Compound & Space group & Method & Result \\
\hline
InZn$_2$RhBa & P4/mmm & DFT-r2SCAN & intraband plasma frequency 2.90 eV; Fermi-surface rms average of v$_F$ 4.11 ×10⁵ m/s; ρλ 27.9 ×10⁻¹⁶ Ω m²; minimum plasma frequency 2.88 eV; maximum plasma energy ħω_p 2.94 eV; product of bulk resistivity and mean free path (ρ$_{0λ}$) along the optimal axis 25.3 ×10⁻¹⁶ Ω m² \\
IrSc$_3$Ge$_3$ & Pnma & DFT-r2SCAN & intraband plasma frequency 1.49 eV; Fermi-surface rms average of v$_F$ 1.75 ×10⁵ m/s; ρλ 46.0 ×10⁻¹⁶ Ω m²; minimum plasma frequency 1.29 eV; maximum plasma energy ħω_p 1.58 eV; product of bulk resistivity and mean free path (ρ$_{0λ}$) along the optimal axis 39.6 ×10⁻¹⁶ Ω m² \\
NbTaC & C2/m & DFT-r2SCAN & intraband plasma frequency 3.40 eV; Fermi-surface rms average of v$_F$ 5.21 ×10⁵ m/s; ρλ 24.2 ×10⁻¹⁶ Ω m²; minimum plasma frequency 3.25 eV; maximum plasma energy ħω_p 3.58 eV; product of bulk resistivity and mean free path (ρ$_{0λ}$) along the optimal axis 22.0 ×10⁻¹⁶ Ω m² \\
Cr$_3$Zn$_2$MgO$_8$ & R-3m & r2SCAN+U & intraband plasma frequency 0.70 eV; Fermi-surface rms average of v$_F$ 1.18 ×10⁵ m/s; ρλ 124 ×10⁻¹⁶ Ω m²; minimum plasma frequency 0.68 eV; maximum plasma energy ħω_p 0.71 eV; product of bulk resistivity and mean free path (ρ$_{0λ}$) along the optimal axis 121 ×10⁻¹⁶ Ω m² \\
ZnPdMg$_4$ & I422 & DFT-r2SCAN & intraband plasma frequency 6.31 eV; Fermi-surface rms average of v$_F$ 8.89 ×10⁵ m/s; ρλ 11.8 ×10⁻¹⁶ Ω m²; minimum plasma frequency 5.96 eV; maximum plasma energy ħω_p 6.47 eV; product of bulk resistivity and mean free path (ρ$_{0λ}$) along the optimal axis 11.3 ×10⁻¹⁶ Ω m² \\
CuRh$_5$ & P4/mmm & DFT-r2SCAN & intraband plasma frequency 6.87 eV; Fermi-surface rms average of v$_F$ 4.44 ×10⁵ m/s; ρλ 4.90 ×10⁻¹⁶ Ω m²; minimum plasma frequency 6.13 eV; maximum plasma energy ħω_p 7.21 eV; product of bulk resistivity and mean free path (ρ$_{0λ}$) along the optimal axis 4.47 ×10⁻¹⁶ Ω m² \\
YZrCu & Cmcm & DFT-r2SCAN & intraband plasma frequency 3.08 eV; Fermi-surface rms average of v$_F$ 2.62 ×10⁵ m/s; ρλ 15.3 ×10⁻¹⁶ Ω m²; minimum plasma frequency 2.83 eV; maximum plasma energy ħω_p 3.26 eV; product of bulk resistivity and mean free path (ρ$_{0λ}$) along the optimal axis 14.4 ×10⁻¹⁶ Ω m² \\
CaPd5Au7 & Imm2 & DFT-r2SCAN & intraband plasma frequency 4.42 eV; Fermi-surface rms average of v$_F$ 5.76 ×10⁵ m/s; ρλ 15.9 ×10⁻¹⁶ Ω m²; minimum plasma frequency 4.22 eV; maximum plasma energy ħω_p 4.57 eV; product of bulk resistivity and mean free path (ρ$_{0λ}$) along the optimal axis 14.4 ×10⁻¹⁶ Ω m² \\
Co$_2$LaAs$_2$ & P4/nmm & DFT-r2SCAN & intraband plasma frequency 3.65 eV; Fermi-surface rms average of v$_F$ 4.07 ×10⁵ m/s; ρλ 16.0 ×10⁻¹⁶ Ω m²; minimum plasma frequency 2.12 eV; maximum plasma energy ħω_p 4.21 eV; product of bulk resistivity and mean free path (ρ$_{0λ}$) along the optimal axis 12.2 ×10⁻¹⁶ Ω m² \\
AlBa$_5$I$_5$ & C2/m & r2SCAN+rVV10 & intraband plasma frequency 0.77 eV; Fermi-surface rms average of v$_F$ 2.06 ×10⁵ m/s; ρλ 185 ×10⁻¹⁶ Ω m²; minimum plasma frequency 0.71 eV; maximum plasma energy ħω_p 0.81 eV; product of bulk resistivity and mean free path (ρ$_{0λ}$) along the optimal axis 166 ×10⁻¹⁶ Ω m² \\
IrMgLaO$_6$ & P312 & DFT-r2SCAN & intraband plasma frequency 1.14 eV; Fermi-surface rms average of v$_F$ 1.25 ×10⁵ m/s; ρλ 50.9 ×10⁻¹⁶ Ω m²; minimum plasma frequency 1.03 eV; maximum plasma energy ħω_p 1.34 eV; product of bulk resistivity and mean free path (ρ$_{0λ}$) along the optimal axis 37.0 ×10⁻¹⁶ Ω m² \\
Ga$_2$VTi$_8$ & Immm & DFT-r2SCAN & intraband plasma frequency 1.99 eV; Fermi-surface rms average of v$_F$ 1.62 ×10⁵ m/s; ρλ 22.0 ×10⁻¹⁶ Ω m²; minimum plasma frequency 1.26 eV; maximum plasma energy ħω_p 2.66 eV; product of bulk resistivity and mean free path (ρ$_{0λ}$) along the optimal axis 12.5 ×10⁻¹⁶ Ω m² \\
Ra4AsBr4 & C2/m & r2SCAN+rVV10 & intraband plasma frequency 1.95 eV; Fermi-surface rms average of v$_F$ 3.96 ×10⁵ m/s; ρλ 55.1 ×10⁻¹⁶ Ω m²; minimum plasma frequency 1.21 eV; maximum plasma energy ħω_p 2.48 eV; product of bulk resistivity and mean free path (ρ$_{0λ}$) along the optimal axis 35.0 ×10⁻¹⁶ Ω m² \\
Ce5YN6 & C2/m & DFT-r2SCAN & intraband plasma frequency 2.88 eV; Fermi-surface rms average of v$_F$ 2.37 ×10⁵ m/s; ρλ 20.3 ×10⁻¹⁶ Ω m²; minimum plasma frequency 2.85 eV; maximum plasma energy ħω_p 2.90 eV; product of bulk resistivity and mean free path (ρ$_{0λ}$) along the optimal axis 19.9 ×10⁻¹⁶ Ω m² \\
Al$_3$Ru$_4$Ti & I4/mmm & DFT-r2SCAN & intraband plasma frequency 5.24 eV; Fermi-surface rms average of v$_F$ 4.16 ×10⁵ m/s; ρλ 8.28 ×10⁻¹⁶ Ω m²; minimum plasma frequency 4.69 eV; maximum plasma energy ħω_p 5.50 eV; product of bulk resistivity and mean free path (ρ$_{0λ}$) along the optimal axis 8.00 ×10⁻¹⁶ Ω m² \\
Zn$_2$LaCa$_2$ & P4/mbm & DFT-r2SCAN & intraband plasma frequency 3.23 eV; Fermi-surface rms average of v$_F$ 4.28 ×10⁵ m/s; ρλ 21.9 ×10⁻¹⁶ Ω m²; minimum plasma frequency 2.89 eV; maximum plasma energy ħω_p 3.38 eV; product of bulk resistivity and mean free path (ρ$_{0λ}$) along the optimal axis 21.4 ×10⁻¹⁶ Ω m² \\
Mn3Pd2Pt3 & Cmmm & DFT-r2SCAN & intraband plasma frequency 4.28 eV; Fermi-surface rms average of v$_F$ 4.53 ×10⁵ m/s; ρλ 14.0 ×10⁻¹⁶ Ω m²; minimum plasma frequency 4.13 eV; maximum plasma energy ħω_p 4.37 eV; product of bulk resistivity and mean free path (ρ$_{0λ}$) along the optimal axis 13.0 ×10⁻¹⁶ Ω m² \\
Sr2Pt4AuSi3 & P-4m2 & DFT-r2SCAN & intraband plasma frequency 4.42 eV; Fermi-surface rms average of v$_F$ 5.73 ×10⁵ m/s; ρλ 15.2 ×10⁻¹⁶ Ω m²; minimum plasma frequency 2.78 eV; maximum plasma energy ħω_p 5.05 eV; product of bulk resistivity and mean free path (ρ$_{0λ}$) along the optimal axis 11.8 ×10⁻¹⁶ Ω m² \\
Cu$_2$PdY$_3$ & Cmmm & DFT-r2SCAN & intraband plasma frequency 4.73 eV; Fermi-surface rms average of v$_F$ 5.16 ×10⁵ m/s; ρλ 12.3 ×10⁻¹⁶ Ω m²; minimum plasma frequency 4.16 eV; maximum plasma energy ħω_p 5.19 eV; product of bulk resistivity and mean free path (ρ$_{0λ}$) along the optimal axis 10.3 ×10⁻¹⁶ Ω m² \\
Ni$_4$MgB$_4$ & P4$_2$/n & DFT-r2SCAN & intraband plasma frequency 3.69 eV; Fermi-surface rms average of v$_F$ 3.25 ×10⁵ m/s; ρλ 13.0 ×10⁻¹⁶ Ω m²; minimum plasma frequency 3.27 eV; maximum plasma energy ħω_p 4.40 eV; product of bulk resistivity and mean free path (ρ$_{0λ}$) along the optimal axis 10.1 ×10⁻¹⁶ Ω m² \\
Ti$_2$Y$_2$Si$_2$C & I4/mmm & DFT-r2SCAN & intraband plasma frequency 2.13 eV; Fermi-surface rms average of v$_F$ 2.62 ×10⁵ m/s; ρλ 34.1 ×10⁻¹⁶ Ω m²; minimum plasma frequency 2.08 eV; maximum plasma energy ħω_p 2.22 eV; product of bulk resistivity and mean free path (ρ$_{0λ}$) along the optimal axis 32.7 ×10⁻¹⁶ Ω m² \\
Cd$_2$Pr & P6/mmm & DFT-r2SCAN & intraband plasma frequency 4.78 eV; Fermi-surface rms average of v$_F$ 5.39 ×10⁵ m/s; ρλ 12.2 ×10⁻¹⁶ Ω m²; minimum plasma frequency 4.09 eV; maximum plasma energy ħω_p 5.91 eV; product of bulk resistivity and mean free path (ρ$_{0λ}$) along the optimal axis 7.98 ×10⁻¹⁶ Ω m² \\
Ga$_4$Ni$_2$LaCa & Amm2 & DFT-r2SCAN & intraband plasma frequency 3.82 eV; Fermi-surface rms average of v$_F$ 4.47 ×10⁵ m/s; ρλ 16.0 ×10⁻¹⁶ Ω m²; minimum plasma frequency 3.28 eV; maximum plasma energy ħω_p 4.45 eV; product of bulk resistivity and mean free path (ρ$_{0λ}$) along the optimal axis 12.3 ×10⁻¹⁶ Ω m² \\
BiSc & P6$_3$/mmc & r2SCAN+rVV10 & intraband plasma frequency 2.29 eV; Fermi-surface rms average of v$_F$ 5.30 ×10⁵ m/s; ρλ 54.4 ×10⁻¹⁶ Ω m²; minimum plasma frequency 2.14 eV; maximum plasma energy ħω_p 2.36 eV; product of bulk resistivity and mean free path (ρ$_{0λ}$) along the optimal axis 50.0 ×10⁻¹⁶ Ω m² \\
Zn$_4$RhCa & F-43m & DFT-r2SCAN & intraband plasma frequency 4.30 eV; Fermi-surface rms average of v$_F$ 4.29 ×10⁵ m/s; ρλ 12.4 ×10⁻¹⁶ Ω m² \\
Au$_2$YCa$_2$ & P4/mbm & DFT-r2SCAN & intraband plasma frequency 2.59 eV; Fermi-surface rms average of v$_F$ 3.35 ×10⁵ m/s; ρλ 27.0 ×10⁻¹⁶ Ω m²; minimum plasma frequency 2.24 eV; maximum plasma energy ħω_p 3.18 eV; product of bulk resistivity and mean free path (ρ$_{0λ}$) along the optimal axis 18.9 ×10⁻¹⁶ Ω m² \\
Hf$_2$GeSb & R3m & DFT-r2SCAN & intraband plasma frequency 3.28 eV; Fermi-surface rms average of v$_F$ 4.24 ×10⁵ m/s; ρλ 19.9 ×10⁻¹⁶ Ω m²; minimum plasma frequency 2.12 eV; maximum plasma energy ħω_p 3.73 eV; product of bulk resistivity and mean free path (ρ$_{0λ}$) along the optimal axis 15.7 ×10⁻¹⁶ Ω m² \\
C$_{18}$H$_{16}$BrS$_8$ & P-1 & r2SCAN+rVV10 & intraband plasma frequency 0.78 eV; Fermi-surface rms average of v$_F$ 1.49 ×10⁵ m/s; ρλ 128 ×10⁻¹⁶ Ω m²; minimum plasma frequency 0.05 eV; maximum plasma energy ħω_p 1.15 eV; product of bulk resistivity and mean free path (ρ$_{0λ}$) along the optimal axis 64.2 ×10⁻¹⁶ Ω m² \\
Ga$_3$Sc$_2$La & P4/mmm & DFT-r2SCAN & intraband plasma frequency 3.35 eV; Fermi-surface rms average of v$_F$ 4.62 ×10⁵ m/s; ρλ 21.7 ×10⁻¹⁶ Ω m²; minimum plasma frequency 1.88 eV; maximum plasma energy ħω_p 3.88 eV; product of bulk resistivity and mean free path (ρ$_{0λ}$) along the optimal axis 16.3 ×10⁻¹⁶ Ω m² \\
IrB & P4/nmm & DFT-r2SCAN & intraband plasma frequency 5.21 eV; Fermi-surface rms average of v$_F$ 6.21 ×10⁵ m/s; ρλ 11.6 ×10⁻¹⁶ Ω m²; minimum plasma frequency 3.42 eV; maximum plasma energy ħω_p 5.90 eV; product of bulk resistivity and mean free path (ρ$_{0λ}$) along the optimal axis 9.16 ×10⁻¹⁶ Ω m² \\
BaYMg6 & P-6m2 & DFT-r2SCAN & intraband plasma frequency 3.06 eV; Fermi-surface rms average of v$_F$ 3.60 ×10⁵ m/s; ρλ 20.2 ×10⁻¹⁶ Ω m²; minimum plasma frequency 2.91 eV; maximum plasma energy ħω_p 3.13 eV; product of bulk resistivity and mean free path (ρ$_{0λ}$) along the optimal axis 19.3 ×10⁻¹⁶ Ω m² \\
LaNiAuGe2 & P4/nmm & DFT-r2SCAN & intraband plasma frequency 4.67 eV; Fermi-surface rms average of v$_F$ 6.56 ×10⁵ m/s; ρλ 15.6 ×10⁻¹⁶ Ω m²; minimum plasma frequency 3.46 eV; maximum plasma energy ħω_p 5.17 eV; product of bulk resistivity and mean free path (ρ$_{0λ}$) along the optimal axis 12.8 ×10⁻¹⁶ Ω m² \\